Task: estimate the r²SCAN+D3(BJ) result for a sheet of HfV2SnS8 (Pm) (2 layers).
Answer: computed band gap 0.00 eV

Q: What does Tersoff (force field) give for Si2Ge (P43212)?
A: The shear modulus (Hill average) is 26.56 GPa, the Young's modulus (Hill average) is 64.15 GPa, the elastic constant C11 is 100.9 GPa, the elastic constant C12 is 32.45 GPa, the elastic constant C13 is 17.34 GPa and the elastic constant C33 is 37.38 GPa.

Q: What does r²SCAN+SOC give for the (100) surface of LaScIn (P4/nmm) (9.4 Å film)?
A: The work function is 2.95 eV.

Task: estimate the HSEsol+SOC result for Cu₄BaP₂(110) (C2/m, no. 12) (11.4 Å film).
Answer: computed band gap 0.00 eV

Task: estimate the N12 result for S substituting for Se (S_Se) in a sheet of TeSe₂ (1 in 24) (remark: doubtful: it includes the strain energy of another functional's geometry).
Answer: substitution energy 0.21 eV

Task: estimate the rMS-RPBEl result for Al substituting for Ti (Al_Ti) (6-fold site) in α-Ti₃C₂Si (1 in 24).
Answer: density of states within about 0.4 eV of the Fermi level 0.292 states/eV per atom

Q: What does GW (G0W0@PBE) give for a neutral O monovacancy (V_O) (next to 3 Li and 3 Ta) in lithium orthotantalate (I-43m, no. 217) (32-atom cell)?
A: The computed gap between filled and empty levels is 3.381 eV.

Task: estimate the DFT-LDA result for GaCrAg₂F₈(010) (Cmmm, no. 65) (11.4 Å film) (remark: doubtful: it includes the strain energy of another functional's geometry).
Answer: surface energy 0.18 J/m²

Task: estimate the r2SCAN meta-GGA result for Ni₃Co₄Ir(11-20) (P3m1, no. 156) (5.1 Å film).
Answer: surface energy 2.49 J/m²

Task: estimate the r²SCAN+D3(BJ) result for Ta2Te2Se (C2/m).
Answer: lattice constant a 13.95 Å, lattice constant b 3.471 Å, lattice constant c 11.96 Å, density 9.360 g/cm³, mean distance to the nearest neighbour 2.676 Å and β of the conventional cell 121.4 °

Task: estimate the HSE06 hybrid DFT result for a neutral Rh monovacancy (V_Rh) in InRh₄NbMg₂ (P4/mmm, no. 123) (32-atom cell).
Answer: density of states within about 0.4 eV of the Fermi level 0.290 states/eV per atom

Task: estimate the r2SCAN meta-GGA result for Hg₂Mg₂TeSe₃ (Pm, no. 6).
Answer: elastic Debye temperature 174.6 K